Simulation summary

H interstitial in amorphous In-Ga-Zn-O (In:Ga:Zn = 4:1:1), 174-atom sample no. 3 by DFT (r2SCAN) (remark: a learned potential made the glass; the activation energy is too high, to judge by measurements) => percolation threshold energy for long-range hopping above the most stable site, charge state +1 1.34 eV
amorphous SiO2 with 4.1 OH per nm², reaction [CHO2]* + Ru(EtCp)2 → EtCp* + [CHO2]Ru(EtCp) (Ru(EtCp)2 = bis(ethylcyclopentadienyl)ruthenium) at a full inhibitor layer of HCOOH (bound by HCOOH + OH* → CHO2* + H2O; 4.1 per nm²), 1.45 nm² cell, gas at 10 Pa by transition-state theory on ωB97M-V//r²SCAN+rVV10 (remark: not checked against measurements; from a constrained structure, not a true saddle; one patch of a glass that a learned potential made; the slab has a lower form; with estimated vibrations) => Arrhenius activation energy of the reaction from the adsorbed state at 250 °C 3.74 eV, common logarithm of the forward reaction rate coefficient (per second, from the adsorbed state) at 250 °C -24.9, log10 of the reverse rate constant in s⁻¹ at 250 °C 1.6, log10 of the reaction probability per impingement at T = 250 °C -35.2
aqueous [Ru(C2H2N3)(H2O)5]⁺, octahedral, singlet, ligand bound by 1 ring N; ligand, in any protonation state: 1,2,4-triazole by ωB97M-V/SMD//B3LYP-D4 with 12 explicit outer waters => sum of IAO charges on the outer-shell water molecules 0.23 e
neutral V atom interacting with a neutral Tc atom in vacuum, lowest electronic state found, relative to the separate atoms by scalar-relativistic r²SCAN (remark: not checked against measurements; r2SCAN's free V atom has a configuration that isn't the lowest in CCSD(T); r2SCAN's free Tc atom has a configuration that isn't the lowest in CCSD(T)) => E_int at R = 1.5 Å -0.214 eV, E_int at R = 1.6 Å -2.551 eV
H-covered Si(111), reaction Ge2H6(g) + H* → GeH3* + GeH4(g) (exchange with a surface group; the molecule's Ge atom gives one of its own H atoms to the leaving group, and takes the surface's) at a surface Si atom, 1.15 nm² cell by rev-vdW-DF2//r²SCAN+rVV10 (remark: not checked against measurements; the saddle covers only part of the step) => forward reaction barrier from the adsorbed state 1.36 eV, ETS − E(separated reactants) 1.13 eV, reverse barrier from the adsorbed products 1.47 eV, overall reaction barrier, maximum energy rise from any state to a subsequent state, including product desorption 1.36 eV
gas-phase reaction InCl2(NEt2) → InCl2 + NEt2 by a collision-limit estimate on r²SCAN-D4//PBE0-D3(BJ) (remark: not checked against measurements) => log10 of the upper limit to the high-pressure-limit rate constant (s⁻¹) at 200 °C -3.2, log10 of the upper limit to the high-pressure-limit rate constant (s⁻¹) at 300 °C 0.8, log10 of the upper limit to the high-pressure-limit rate constant (s⁻¹) at 400 °C 3.5
low-density a-InGaZnO4 (ρ = 5.24 g/cm³), H atom (neighbours Ga at 1.58 Å (which has 3 O); nearest O at 2.70 and 2.77 Å; H at 2.23 Å) at an O vacancy holding two H (charge 0; as two H on metals; the missing O was bonded to 2 In and 1 Ga; nearest metals Ga at 1.8 Å, In at 2.3 Å, In at 2.4 Å, Ga at 3.2 Å and Ga at 3.4 Å) by DFT (r2SCAN) (remark: such values missed their lab check, which had only other elements; a learned potential made the glass) => ²H quadrupole coupling constant C_Q 0.077 MHz, asymmetry parameter of the nuclear quadrupole interaction 0.05
t-HfO2, In replacing Hf by DFT (r2SCAN) (remark: this charge state isn't settled) => distance between In and its nearest neighbor O in the +1 charge state 2.10 Å, In displacement from the ideal lattice site, charge state +1 0.05 Å
first transition state in the aqueous cleavage of the Ge-Ge bond of Ge(GeH3)(OH)2-GeH3 (a cluster model of germanium) by OH⁻, 3 further explicit waters, etchant at 1 mol/L, associative path; at this point: Ge-O forms and H transfer by B3LYP-D4/C-PCM => length of the Ge–Ge bond to the leaving group 2.437 Å, absolute value of the imaginary frequency 677 cm⁻¹, r(Ge–O, forming) 2.708 Å, ∠(incoming group···central atom–leaving group) 78 degrees
cuprite (Cu2O), Si replacing O by G0W0@r²SCAN + r²SCAN relaxation energies (remark: spin-orbit coupling matters here, and is left out; not converged with the cell's size; not checked against measurements) => charge-state transition level (+/0) referenced to the VBM 0.29 eV
gaseous ScF3, name: scandium trifluoride by ωB97M-V//ωB97X-D3(BJ) => proportion of F 2p character in the vertically ionised molecular orbital 100 %, RMS radius of the orbital vacated by vertical ionization 2.0 Å
H_i at the a-SiO2/a-InGaZnO4 interface (model no. 2), 0.9 Å into the amorphous SiO2 from interface 2, bonded to 1 O at charge +1, bonded to 1 Zn at charge -1 by hybrid DFT (HSE06) (remark: one site in one model; one charge is only metastable; its depth differs with its charge; this method missed its lab check; includes rebonding) => ΔQ (+1/-1) 14.9 amu^½ Å
vacant O site in amorphous In–Ga–Zn oxide (In:Ga:Zn = 1:2:1), 171-atom sample no. 8 by DFT (r2SCAN) (remark: a learned potential made the glass; not checked against measurements; the RPA puts such levels lower in energy; corrected for the glass's own relaxation) => Ec − E(+2/0), lowest-energy site for each charge state -0.11 eV
aqueous oxidation of the Si-Si bond of SiH2(OH)-Si(SiH3)2GeH3 (a cluster model of SiGe) by peracetic acid, 3 further explicit waters, etchant at 1 mol/L, an alternative to the lowest path found, one-step oxidation by LC-ωPBE-D3(BJ)/SMD//B3LYP-D4 (remark: this method missed its lab check) => overall free-energy barrier ΔG‡ (25 °C, largest climb from the reactants or any earlier minimum) 108.0 kJ/mol
clean NiSi(010) (Pnma setting, b the shortest axis), reaction Ru(tmm)(CO)3 → Ru(tmm)(CO)2* + CO* (with further changes of bonds; Ru(tmm)(CO)3 = tricarbonyl(trimethylenemethane)ruthenium), 1.13 nm² cell by rev-vdW-DF2//r²SCAN+rVV10 (remark: r2SCAN+rVV10 missed its lab check on barriers; a lower, reacted state exists; the adsorbed molecule has a nearly broken bond; the slab has a lower form) => transition-state energy relative to the adsorbed state 0.41 eV
pristine Mo(110), band of the rock of CH3 bonded to C (mixed with the C-C stretch of CH3 bonded to C; the lower in wavenumber of 2 such; one mode per cell) at the reacting site after the step EtSH → SEt* + H* (EtSH dissociates at a bond to H), 1.1 nm² cell by r²SCAN+rVV10 (remark: not checked against measurements; the product may have lower forms) => absolute IR intensity A per cell (E-field perpendicular to the surface) 2.5 km/mol
Mo-site Zr in free-standing 2H-MoSe2 single layer by r²SCAN+rVV10 + SOC (remark: such values missed their lab check) => charge-state transition level (+/0) referenced to the VBM -0.25 eV, charge-state transition level (+/0) under the CBM 1.71 eV, (+1/0) charge transition level relative to the vacuum level -5.73 eV, charge-state transition level (0/-) referenced to the VBM 0.52 eV, charge-state transition level (0/-) under the CBM 0.95 eV, (0/-1) charge transition level relative to the vacuum level -4.96 eV
gas-phase electron-impact dissociative ionization e + SbCl2Br → SbCl2⁺ + Br + 2e by PBE0-D3(BJ)//ωB97X-D3(BJ) (remark: not checked against measurements) => thermochemical threshold at 0 K 11.15 eV
amorphous indium gallium oxide with an atomic In:Ga ratio of 3:1, O atom (bonded to 1 In and 2 Ga at 1.84 to 2.08 Å), defect-free, quenched sample 2 by LAK on r²SCAN geometries (remark: such values missed their lab check; a learned potential made the glass) => ¹⁷O quadrupolar coupling constant C_Q 5.20 MHz
gaseous SnBrI2⁺, singlet, cation of: bromodiiodotin by ωB97X-D3(BJ) => harmonic wave number ν̃ of vibration 1 of 6 in order of increasing energy 54 cm⁻¹, harmonic wave number ν̃ of vibration 2 of 6 in order of increasing energy 65 cm⁻¹, harmonic wave number ν̃ of vibration 3 of 6 in order of increasing energy 77 cm⁻¹, harmonic wave number ν̃ of vibration 4 of 6 in order of increasing energy 199 cm⁻¹, harmonic wave number ν̃ of vibration 5 of 6 in order of increasing energy 294 cm⁻¹, harmonic wave number ν̃ of vibration 6 of 6 in order of increasing energy 326 cm⁻¹
single Rh adatom on bare wurtzite ZnO(10-10), unreacted with the surface by DFT (PBEsol) (remark: the same calculation in r2SCAN+rVV10 missed its lab check) => single-atom adsorption strength relative to the gas-phase atom (higher = more strongly bound) 2.75 eV
gas-phase dissociative ionization e⁻ + SnH2(OMe2) → SnH2 + Me2O⁺ + 2 e⁻ by PBE0-D3(BJ)//ωB97X-D3(BJ) (remark: not checked against measurements) => thermochemical threshold at 0 K 10.21 eV
the gas-phase reaction SnH2(NCMe) → SnH2 + MeCN, NCMe: acetonitrile by CCSD(T)//PBE0-D3(BJ) (remark: not checked against measurements) => DH_298 (bond dissociation enthalpy) 53.9 kJ/mol
ScAl3 in Pm-3m, free-standing 1.73 nm diameter [100] nanowire, 56 atoms per repeat, as Al42Sc14 by DFT (r2SCAN) => mean bond-length relaxation (d_relaxed − d_ideal)/d_ideal from the ideal cut -0.5 %, maximum internuclear distance across the wire 16.3 Å
Os2Hf Laves phase, r2SCAN structure by r²SCAN + Boltzmann transport with a constant mean free path (remark: this method missed its lab check; the bands' parts of the mean Hall coefficient nearly cancel, so unequal scattering could change even its sign) => low-field Hall coefficient R0 for H ∥ a at T = 295 K 0.348 ×10⁻¹⁰ m³/C, 295 K low-field ordinary Hall coefficient (B along c, electrons negative, holes positive) -3.65 ×10⁻¹⁰ m³/C, direction-averaged ordinary low-field Hall coefficient RH at 295 K (negative for electrons) -0.983 ×10⁻¹⁰ m³/C
the reaction CH3C(CH2)(O)C(CH2)CH2* + O* → CH3C(CH2)(O)C(CH)CH2* + OH* on Ru(10-11) by harmonic transition-state theory on rev-vdW-DF2 (remark: this method missed its lab check on barriers) => log10 of the forward reaction rate per site in s⁻¹ at unit coverages and 200 °C -2.0, log10 of the forward reaction rate per site in s⁻¹ at unit coverages and 300 °C 0.6, log10 of the forward reaction rate per site in s⁻¹ at unit coverages and 400 °C 2.5, log₁₀(k_−1/s⁻¹), reverse step, per site with θ = 1 for each reacting adsorbate, T = 300 °C 2.9
As in place of one Ir atom 2.3 Å below the Al/Ir-terminated IrAl(110) surface by r²SCAN+rVV10 on rescaled rev-vdW-DF2 geometries (remark: the same calculation in rev-vdW-DF2 missed its lab check on pure metals) => E_form(As_Ir) with respect to AsH3(g) − 3/2 H2(g) and solid Ir 2.45 eV, ΔE_seg (this site minus the equivalent site at 4.4 Å depth) -0.92 eV
clean bixbyite Sc2O3(111), top Sc atom (originally bonded to 5 O) carrying 1 HCOO (the surface has 1 H on its O atoms), 1.67 nm² cell by r²SCAN+rVV10 (remark: a state may be metastable) => Bader net atomic charge (NAC) of Sc 2.11 e, overall QTAIM (Bader) charge of the ligands -0.81 e, outward movement of the Sc atom 0.11 Å, bond length from the Sc atom to its nearest bonded surface atom 2.01 Å, no. of Sc-surface bonds left 5
bare Pt(111), reaction [C4H9S]* + Hf(NMe2)4 → NMe2* + [C4H9S]Hf(NMe2)3 (Hf(NMe2)4 = tetrakis(dimethylamido)hafnium) at a full inhibitor layer of butanethiol (bound by BuSH → C4H9S* + ½ H2; 5.4 per nm²), 1.67 nm² cell, gas at 10 Pa by transition-state theory on rev-vdW-DF2//r²SCAN+rVV10 (remark: not checked against measurements; a surface atom is drawn up, over an unknown barrier; an inhibitor lifts off the surface, over an unknown barrier; from a constrained structure, not a true saddle; with estimated vibrations) => common logarithm of the forward reaction rate coefficient (per second, from the adsorbed state) at 250 °C -26.2
Cu in Fm-3m, in uniaxial strain normal to (110), lateral lattice held by DFT (r2SCAN) (remark: not checked against measurements; in r2SCAN an instability sets in before the peak) => theoretical strength in uniaxial strain, taken at the first true-stress peak 22.5 GPa, nominal tensile strain at the stress maximum 39 %, theoretical strength as a fraction of the constrained modulus 0.085
a-Si4O5N2, one He atom by transition-state theory on r²SCAN+rVV10 (remark: not checked against measurements; a learned potential made the glass; uncertain by an order of magnitude or more; a real film may be far more permeable) => log10 P (P in mol m⁻¹ s⁻¹ Pa⁻¹, dilute gas, 25 °C, median of 5 cells) -19.6, log10 P (P in mol m⁻¹ s⁻¹ Pa⁻¹, dilute gas, 200 °C, median of 5 cells) -17.1, log10 P (P in mol m⁻¹ s⁻¹ Pa⁻¹, dilute gas, 400 °C, median of 5 cells) -15.8, log10 P (P in mol m⁻¹ s⁻¹ Pa⁻¹, dilute gas, 900 °C, median of 5 cells) -14.5
AlAs, F replacing As, neutral, F relaxed off the site, like an interstitial beside a vacancy by r²SCAN + T-matrix and Boltzmann transport (remark: this method missed its lab check) => defect concentration for a 10% reduction in lattice thermal conductivity at 300 K 2.3e+18 cm⁻³, defect concentration for a 50% reduction in lattice thermal conductivity at 300 K 3e+19 cm⁻³